amorphous InGaZnO4 (cooled at 3 K/ps), O atom (bonded to 1 In, 1 Ga and 1 Zn; 3.83 Å from the defect) at an O vacancy holding one H (charge -1; as H on metal; the missing O was bonded to 1 In, 1 Ga and 2 Zn; nearest metals Ga at 1.2 Å, Ga at 1.7 Å, Ga at 2.8 Å, Zn at 3.0 Å and In at 3.3 Å)
functional: LAK on r2SCAN geometries
remark: such values missed their lab check; a learned potential made the glass; it may ionize in a larger cell; metals trap two of the electrons, and in HSE06 such forms are almost never as stable as charge +1
¹⁷O C_Q: 4.59 MHz